DFT results

GGA-PBE predicts that AuCuSn2 in #146 (+2% biaxial strain in the (0001) plane) has a volume of 22 Å³ per atom.